DFT results

With ωB97M-V//ωB97X-D3(BJ), we obtain for the gas-phase dissociation RhCp⁺ → Rh⁺ + Cp (remark: not checked against measurements; an atom's spin-orbit lowering may be too small) a dissociation energy D_0 of 3.84 eV. With ωB97M-V//ωB97X-D3(BJ), we obtain for the breakup of the free negative ion FeH(CO)4⁻ into Fe(CO)4 and H⁻ fragments (remark: not checked against measurements; the double hybrid and the other functionals disagree; a ground state's spin is unsure) a dissociation energy D_0 of 4.04 eV. Calculations on the gas-phase dissociation Mo(vinyl)F5⁺ (rearranged) → MoF5⁺ + C2H3 with ωB97M-V//ωB97X-D3(BJ) (remark: not checked against measurements) yield a dissociation energy D_0 of 3.35 eV. With ωB97M-V//ωB97X-D3(BJ), we obtain for gas-phase cleavage of the parent ion IrHF3⁺ into the fragment ion IrHF2⁺ and atomic F (remark: not checked against measurements) a dissociation energy D_0 of 2.99 eV. With ωB97M-V//ωB97X-D3(BJ), we obtain for the dissociation of Sn(NH2)3⁺ into Sn(NH2)2 and NH2⁺ in the gas phase (remark: not checked against measurements; a structure keeps a stray imaginary mode) a dissociation energy D_0 of 5.77 eV. With ωB97M-V//ωB97X-D3(BJ), we obtain for the dissociation of CuF(NH2)⁺ into CuF and NH2⁺ in the gas phase (remark: not checked against measurements; the double hybrid and the other functionals disagree; a ground state's spin is unsure) a dissociation energy D_0 of 3.82 eV. Calculations on the gas-phase dissociation GeH2(iBu)⁻ → GeH2 + iBu⁻ with ωB97M-V//ωB97X-D3(BJ) (remark: not checked against measurements) yield a dissociation energy D_0 of 3.45 eV. With ωB97M-V//ωB97X-D3(BJ), we obtain for the gas-phase dissociation ZrMe(OMe)⁻ → ZrMe⁻ + OCH3 (remark: not checked against measurements) a dissociation energy D_0 of 4.95 eV. Calculations on the gas-phase dissociation PH2(SMe)⁺ → PH(SMe) + H⁺ with ωB97M-V//ωB97X-D3(BJ) (remark: not checked against measurements) yield a dissociation energy D_0 of 8.01 eV. With ωB97M-V//ωB97X-D3(BJ), we obtain for the gas-phase reaction Si3Cl8⁻ → Si(SiCl3)Cl2 + SiCl3⁻ (parent molecule: octachlorotrisilane) (remark: not checked against measurements) a dissociation energy D_0 of 1.80 eV. With ωB97M-V//ωB97X-D3(BJ), we obtain for the gas-phase dissociation Si(CH2Ph)F3⁺ → SiF3 + CH2Ph⁺ (remark: not checked against measurements) a dissociation energy D_0 of 2.23 eV. With ωB97M-V//ωB97X-D3(BJ), we obtain for the gas-phase dissociation Ni(OH)(acac)⁻ → Ni(OH)⁻ + acac (acac: acetylacetonato) (remark: not checked against measurements; a ground state's spin is unsure) a dissociation energy D_0 of 4.29 eV.